DFT results

B3LYP-D4/C-PCM run on second transition state in the aqueous cleavage of the Si-O bond of Si(OH)3-OAs(OH)2 (a cluster model of arsenic-doped oxide) by water (helped by H3PO4), 3 further explicit waters, etchant at 1 mol/L, associative path; at this point: H transfer finished: Si-O distance (bond to the leaving group) = 1.780 Å, magnitude of the imaginary frequency = 606 cm-1
B3LYP-D4/C-PCM run on fourth transition state in the aqueous cleavage of the Si-O bond of Si(OSiH3)F2-OSiH3 (a cluster model of SiO2) by water (helped by ethylenediamine), 3 further explicit waters, etchant at 1 mol/L, associative path; at this point: Si-O breaks finished: Si-O distance (bond to the leaving group) = 2.329 Å, magnitude of the imaginary frequency = 182 cm-1
B3LYP-D4/C-PCM run on first intermediate in the aqueous cleavage of the Si-O bond of Si(NH2)3-OSiH3 (a cluster model of silicon oxynitride) by HF2⁻, 3 further explicit waters, etchant at 1 mol/L, associative path; at this point: adduct finished: Si-O distance (bond to the leaving group) = 1.696 Å, Si-F distance (new bond) = 1.727 Å, angle between the new bond and the bond to the leaving group = 91 degrees
B3LYP-D4/C-PCM run on the fourth intermediate in the aqueous cleavage of the Si-O bond of SiF3-OB(OH)3⁻ (a cluster model of borosilicate glass) by H3PO4, 3 further explicit waters, etchant at 1 mol/L, associative path; at this point: adduct finished: Si-O distance (bond to the leaving group) = 1.930 Å
B3LYP-D4/C-PCM run on the second transition state in the aqueous cleavage of the Si-O bond of Si(OSiH3)3-OSiH3 (a cluster model of SiO2) by OH⁻, 3 further explicit waters, etchant at 1 mol/L, associative path; at this point: Si-O breaks finished: Si-O distance (bond to the leaving group) = 2.417 Å, magnitude of the imaginary frequency = 148 cm-1
B3LYP-D4/C-PCM run on SiO2 model cluster SiF3-OSi(OSiH3)3 at the second transition state of its silicon–oxygen bond scission by HF in aqueous medium, 3 further explicit waters, etchant at 1 mol/L, associative path; at this point: Si-O forms finished: Si-O distance (bond to the leaving group) = 1.697 Å, magnitude of the imaginary frequency = 62 cm-1, Si-O distance (forming bond) = 2.819 Å, angle between the forming bond and the bond to the leaving group = 78 degrees
B3LYP-D4/C-PCM run on second transition state for Si–O bond cleavage in the SiO2 cluster model Si(OSiH3)3-OSiH3 by HF and H3O⁺ in aqueous solution, 3 further explicit waters, etchant at 1 mol/L, its parts already together, associative path; at this point: H transfer finished: Si-O distance (bond to the leaving group) = 1.813 Å, magnitude of the imaginary frequency = 475 cm-1
B3LYP-D4/C-PCM run on first transition state in the aqueous cleavage of the Si-O bond of Si(OH)2F-OSi(OH)3 (a cluster model of SiO2) by HF with acetic acid, 3 further explicit waters, etchant at 1 mol/L, its parts already together, associative path; at this point: Si-F forms finished: Si-O distance (bond to the leaving group) = 1.635 Å, magnitude of the imaginary frequency = 184 cm-1, Si-F distance (forming bond) = 2.216 Å, angle between the forming bond and the bond to the leaving group = 85 degrees
B3LYP-D4/C-PCM run on second intermediate in the aqueous cleavage of the Si-O bond of SiF3-OSi(OH)3 (a cluster model of SiO2) by HF with acetic acid, 3 further explicit waters, etchant at 1 mol/L, its parts already together, associative path; at this point: adduct finished: Si-O distance (bond to the leaving group) = 1.709 Å
B3LYP-D4/C-PCM run on first transition state in the aqueous cleavage of the Si-O bond of Si(OSiH3)2(NH2)-OSiH3 (a cluster model of silicon oxynitride) by HF with H3O⁺, 3 further explicit waters, etchant at 1 mol/L, its parts already together, associative path; at this point: Si-F forms and 2 H transfers finished: Si-O distance (bond to the leaving group) = 1.607 Å, magnitude of the imaginary frequency = 209 cm-1, Si-F distance (forming bond) = 2.356 Å, angle between the forming bond and the bond to the leaving group = 82 degrees
B3LYP-D4/C-PCM run on the third transition state in the aqueous cleavage of the Si-O bond of Si(OH)3-OH by water (helped by H3PO4), 3 further explicit waters, etchant at 1 mol/L, associative path; at this point: Si-O breaks finished: Si-O distance (bond to the leaving group) = 2.201 Å, magnitude of the imaginary frequency = 128 cm-1
B3LYP-D4/C-PCM run on first intermediate in the aqueous cleavage of the Si-O bond of Si(OSiH3)3-OH (a cluster model of SiO2) by water, 3 further explicit waters, in pure water, associative path; at this point: adduct finished: Si-O distance (bond to the leaving group) = 1.675 Å